Calculated properties

Task: estimate the PET-MAD-S 1.6 (machine-learned potential) result for Sc2Ge2Te5 in Cm.
Answer: atomic volume 29.4 Å^3/atom

Q: What does DFT (PBEsol) give for the iron cobalt antimonide FeCoSb4 in P2/m?
A: The atomic volume is 19.5 Å^3/atom.

Q: What does r2SCAN meta-GGA give for Mn4FePtNi4 in P4mm?
A: The atomic volume is 12.7 Å^3/atom.

Task: estimate the PET-OMat-S (machine-learned potential) result for the lanthanum yttrium indium telluride La2YIn3Te6 in C2/m.
Answer: atomic volume 36.6 Å^3/atom

Task: estimate the DFT (PBEsol) result for Pb2GeTeSe2 in C2/m.
Answer: atomic volume 27.4 Å^3/atom

Q: What does DFT (PBEsol) give for intermetallic Co2Ru4Ni6Cu3 in C2/m?
A: The atomic volume is 11.5 Å^3/atom.

Q: What does DFT (PBEsol) give for Ti4Ta2CoNi in P4/mmm?
A: The atomic volume is 14.9 Å^3/atom.

Q: What does PET-OMat-S (machine-learned potential) give for intermetallic FeCo5Ga4 in P4/mmm?
A: The atomic volume is 11.9 Å^3/atom.